According to HSE06, melilite-type Be2Er2GeO7 (remark: 4f levels left out) has a calculated min. direct gap of 6.31 eV.
At the r²SCAN+U level, F6HfMn (Fm-3m) shows a calculated min. direct gap of 5.19 eV and a calculated band-gap energy (incl. SOC) of 5.15 eV.
At the HSE06 level, AmB2O6Sc (R-3) shows a calculated min. direct gap of 3.23 eV.
At the HSE06 level, C4H10N16O8 (P-1) shows a calculated min. direct gap of 3.22 eV and a calculated band-gap energy (incl. SOC) of 3.22 eV.